Simulation summary

| crystal | space group | system | theory | volume per atom [Å³/atom] |
|---|---|---|---|---|
| HfTiZr$_{2}$O$_{8}$ | I-42m | - | GGA-PBE | 11.2 |
| Ba$_{4}$HfZrTi$_{2}$O$_{12}$ | I4/mmm | -0.5% biaxial strain in the (001) plane | GGA-PBEsol | 13.5 |
| Hf$_{2}$TiTaSi$_{4}$ | Pmm2 | - | r²SCAN | 16.3 |
| HfZr2CrF12 | R-3m | - | PET-OMat-S (machine-learned potential) | 18.4 |
| Hf$_{2}$TaCN$_{2}$ | Pm | - | SCAN | 11.4 |
| Pt$_{3}$SSe$_{5}$ | P3m1 | -0.5% uniaxial strain along [11-20] | rev-vdW-DF2 | 20.9 |
| MoFeNi$_{2}$ | P4/mmm | - | SevenNet-0 (machine-learned potential) | 11.9 |
| Sr$_{2}$Co$_{5}$Cd$_{5}$ | P-6m2 | - | SevenNet-l3i5 (machine-learned potential) | 20.4 |
| WSSe | P-6m2 | +4.5% biaxial strain in the (0001) plane | PET-OMat-S+D3(BJ) (machine-learned potential) | 20.1 |
| Lu$_{4}$GaNbO$_{10}$ | Cc | - | SevenNet-0+D3(BJ) (machine-learned potential) | 14.1 |
| Cs$_{3}$TaNb$_{2}$O$_{9}$ | Cmmm | - | GGA-PBEsol | 13.8 |
| KYPdO$_{3}$ | Imm2 | - | r²SCAN | 13.9 |